Computed values

DFT-LDA run on trigonal lithium hafnium nitride (Li₂HfN₂) (P-3m1, No. 164) finished: volume = 10 Å³/atom
PET-MAD-S 1.6 (machine-learned potential) run on monoclinic In₂Al₂N₃As (Pm, No. 6), under biaxial strain of -1% in the (001) plane finished: volume = 15 Å³/atom
r2SCAN meta-GGA run on Nb10ReNi (I4/mmm) finished: volume = 17 Å³/atom
CHGNet 0.3.0 (machine-learned potential) run on monoclinic ZnSiPSb (Cc, No. 9), under biaxial strain of +1.5% in the (001) plane finished: volume = 24 Å³/atom